Simulation summary

Calculations on the (1 0 0) face of ThCr2Si2-type Co2Si2Sr (5.8 Å film) with mBEEF yield a density of electronic states g(E) within roughly 0.2 eV on either side of the Fermi level of 0.577 states/eV per atom.